A sheet of 1T-PtSe2 in P-3m1 (1 layer) was studied in LDA, where its EA equals 4.5 eV. Mo2CoS4(001) in #12 (5.4 Å film) was studied in r2SCAN (remark: doubtful: it includes the strain energy of another functional's geometry), where its surface energy equals 1.8 J/m^2. A 2D form of ordered Cd0.5Zn0.5Cl2 in #12 (3 layers) was studied in HSE06@PBE, where its computed bandgap equals 5.2 eV. Within optB88-vdW, a sheet of Hf2SnS6 in C2/m (1 layer) is found to have an EA of 5.9 eV. Within B3LYP, a 2D form of WSeTe in #160 (2 layers) (remark: doubtful) is found to have an EA of 2.7 eV. The point defect V_Nb^0 in NbWSe4 in #59 (24-atom cell, from the pure elements) was studied in PBE+D3(BJ), where its defect formation enthalpy ΔHf equals 5.1 eV. ordered Si0.5Ge0.5(11-20) in #156 (4.0 Å film, hydrogen-capped) was studied in PBE, where its surface energy referenced to the bulk and molecular H2 equals 0.211 J/m^2. KNaMg2F6 in #123 was studied in PBEsol, where its computed max. energy gap near EF equals 6.493 eV and its computed occupied-unoccupied gap equals 6.493 eV. Within Stillinger-Weber (force field), Cd2Zn2SeTe3 in #160 is found to have a lowest zone-center optical phonon frequency (negative if imaginary) of 38.78 cm^-1. The point defect H_O in GeSiN2O in #9 (1 in 6) was studied in PBEsol, where its computed max. energy gap near EF equals 1.911 eV and its computed occupied-unoccupied gap equals 0.461 eV. A 2D form of ordered MoS0.75Te1.25 in #6 (1 layer) was studied in PBE+D3(BJ), where its cleaving energy equals 0.5 J/m^2. Pd4Au3Ag2In3(010) in #44 (18.9 Å film) was studied in vdW-DF-cx, where its density of states N(E) averaged over approximately EF ± 0.2 eV equals 0.375 states/eV per atom. A sheet of TiS2 in P-3m1 (1 layer) was studied in r2SCAN+rVV10, where its IP equals 6.1 eV. The (010) surface of In2AlP2Sb in Imm2 (4.2 Å film) was studied in PBE (remark: doubtful: it includes the strain energy of another functional's geometry), where its surface energy equals 0.4 J/m^2. Within optB88-vdW, the point defect Al_Ga^0 in Li2GaAlGe2 in #160 (24-atom cell, from the pure elements) (remark: doubtful: it includes the strain energy of another functional's geometry) is found to have a defect formation enthalpy ΔHf of -0.2 eV. SnGeSeTe in #6 was studied in r2SCAN+rVV10, where its electron band mass equals 0.24 m₀. TiSiC2(11-20) in #186 (4.8 Å film) was studied in PBE, where its EA equals 4.3 eV. Within SevenNet-l3i5 (machine-learned potential), PZT 50/50 in #123 is found to have a cell volume per atom of 14 Å3/atom. The point defect C_P in Ga3PAs2 in #156 (1 in 4) was studied in PET-OMAD-S+D3(BJ) (machine-learned potential), where its ΔE_sub equals 2.6 eV. Within r2SCAN, Mo3ReS5Te2Se in #6 (remark: doubtful: it includes the strain energy of another functional's geometry) is found to have a ΔE_mix vs. Pm Mo3ReS5Se3 and Pm Mo3ReS5Te3 of -7.410 meV/atom. The point defect Ga_i^0 in Ga2AlP3 in #156 (36-atom cell) was studied in revPBE (remark: doubtful), where its total spin moment ms of the cell equals 0.078 μ_B and its highest spin magnetic moment among all atomic sites equals 0.003 μ_B. The point defect P_S (next to 1 Sn and 2 Zr) in ZrSnS4 in #74 (1 in 16) was studied in PBE, where its computed occupied-unoccupied gap equals 0.000 eV. Ga3AlP2As2 in #8 was studied in r2SCAN, where its computed direct gap Eg,dir equals 1.762 eV. cubic perovskite STO was studied in LDA, where its lattice constant a equals 3.858 Å, its crystal density equals 5.308 g/cm^3, its ⟨dNN⟩ equals 2.089 Å and its average bond length from Sr to its 12 closest atoms equals 2.728 Å. In experiments on it, a = 3.9 Å (cubic) and the density is 5.13 g/cm³ (specific gravity). ordered Sc0.6In0.4N(100) in #12 (13.8 Å film) was studied in PBEsol, where its E_vac − EF equals 5.1 eV. Within r2SCAN, the point defect P_O (site 1 of 3) in tantala in #65 (20% P) is found to have a total spin moment ms of the cell of 1 μ_B and a highest spin magnetic moment among all atomic sites of 0.373 μ_B. Within PBE, the point defect P_Sn^0 in rock-salt tin monophosphide (32-atom cell, P-rich) (remark: doubtful) is found to have a defect formation enthalpy ΔHf of 0.5 eV. Within PBEsol, Ta2MoCo9 in #160 is found to have a ΔHf of -0.2 eV/atom. Within PBE, the point defect Li_Al in B2 nickel monoaluminide (1 in 16) is found to have a density of states N(E) averaged over approximately EF ± 0.4 eV of 0.463 states/eV per atom. The (100) surface of LaMnFeGe2 in I-4m2 (6.2 Å film) was studied in PBE (remark: doubtful), where its spin polarization P close to the Fermi level equals -17.06 %. Within r2SCAN+D3(BJ), a 2D form of ordered SnS1.5Se0.5 in #8 (2 layers) is found to have a computed bandgap of 1.4 eV. Within PBE, the (110) surface of LaSO in Cmce (10.9 Å film) is found to have a ⟨dNN⟩ of 2.231 Å, a separation of the film's two opposite outermost atomic planes of 9.952 Å and a shortest nearest-neighbor distance of 2.115 Å.